Simulation summary

Au6AgIn2Sb (Cm), tin incorporated on the indium sublattice (10-fold site), 1 in every 6 substituted
functional: r²SCAN
substitution energy E_sub: 0.44 eV

beta-As2Te3, phosphorus incorporated on the arsenic sublattice, 1 in every 14 substituted
functional: PET-OMat-S+D3(BJ) (machine-learned potential)
substitution energy E_sub: 0.42 eV

La4Sb3Bi (I4/mmm), tellurium incorporated on the antimony sublattice (site 2 of 2), 1 in every 12 substituted
functional: r2SCAN+SOC
substitution energy E_sub: -1.02 eV

ScIn3Al4N8 (P3m1), Ga substituting for In (site 3 of 3), 1 in 9
functional: PBEsol
substitution energy E_sub: -1.63 eV

FePt2Ni (P4/mmm), copper incorporated on the iron sublattice, 1 in every 8 substituted
functional: BEEF-vdW
remark: doubtful: it includes the strain energy of another functional's geometry
substitution energy E_sub: 0.17 eV

PdAuAgCu (P4mm), Zn substituting for Au, 1 in 8
functional: PET-OMat-S (machine-learned potential)
substitution energy E_sub: -0.21 eV

NiBi2 (Pa-3), antimony incorporated on the bismuth sublattice, 1 in every 16 substituted
functional: r2SCAN+SOC
remark: doubtful: it includes the strain energy of another functional's geometry
substitution energy E_sub: -0.34 eV

Sb2S3 (P-1), selenium incorporated on the sulfur sublattice (site 1 of 6), 1 in every 24 substituted
functional: rVV10
substitution energy E_sub: 0.35 eV

MgHgTe2 (P3m1), silver incorporated on the magnesium sublattice, 1 in every 9 substituted
functional: LDA
remark: doubtful: it includes the strain energy of another functional's geometry
substitution energy E_sub: 2.44 eV

PuRu2Si2 (I4/mmm), Ge substituting for Si, 1 in 10
functional: HSE06
remark: doubtful: it includes the strain energy of another functional's geometry
substitution energy E_sub: 0.61 eV

Pd2TlSe3 (P-3m1), Ir substituting for Pd (6-fold site), 1 in 12
functional: PBEsol
substitution energy E_sub: 0.30 eV

Na3TeH (P6_3/mmc), antimony incorporated on the tellurium sublattice, 1 in every 6 substituted
functional: PBEsol+D3(BJ)
remark: doubtful: it includes the strain energy of another functional's geometry
substitution energy E_sub: 2.43 eV

SrZnBiF (P4/nmm), tellurium incorporated on the bismuth sublattice, 1 in every 8 substituted
functional: HSE06
remark: doubtful: it includes the strain energy of another functional's geometry
substitution energy E_sub: -0.35 eV

CdI2-type TiTe2, germanium incorporated on the tellurium sublattice, 1 in every 18 substituted
functional: r2SCAN+D3(BJ)
substitution energy E_sub: 2.16 eV

SiO2 (I-42d), lead incorporated on the silicon sublattice, 1 in every 16 substituted
functional: HSE06
remark: doubtful: it includes the strain energy of another functional's geometry
substitution energy E_sub: 7.93 eV

YInO3 (P6_3cm), arsenic incorporated on the indium sublattice, 1 in every 6 substituted
functional: HSE06
substitution energy E_sub: 2.35 eV

LaGa6Al (P4/mmm), nickel incorporated on the aluminum sublattice, 1 in every 4 substituted
functional: HSE06
remark: doubtful: it includes the strain energy of another functional's geometry
substitution energy E_sub: -1.40 eV

Cu2C3S3 (P-1), Si substituting for C (site 3 of 3), 1 in 12
functional: r2SCAN+rVV10
remark: doubtful: it includes the strain energy of another functional's geometry
substitution energy E_sub: 1.14 eV

BaMg2Si2 (I4/mmm), Y substituting for Ba, 1 in 5
functional: PBEsol
substitution energy E_sub: 0.48 eV

La2CoCuC (P4/mmm), Ag substituting for Cu, 1 in 6
functional: r²SCAN
substitution energy E_sub: -0.38 eV

CdSe (Fm-3m), Pb substituting for Cd, 1 in 16
functional: TM
remark: doubtful: it includes the strain energy of another functional's geometry
substitution energy E_sub: -0.13 eV

CsRb4I5 (R-3m), strontium incorporated on the rubidium sublattice (site 2 of 2), 1 in every 12 substituted
functional: PBEsol
remark: doubtful
substitution energy E_sub: 1.05 eV

Ge6Si3C (I-4m2), B substituting for C, 1 in 5
functional: HSE06
substitution energy E_sub: -1.34 eV

PtPd5Cu6 (C2/m), gold incorporated on the copper sublattice (next to 6 Pd and 2 Pt), 1 in every 18 substituted
functional: PET-OMAD-S (machine-learned potential)
substitution energy E_sub: 0.37 eV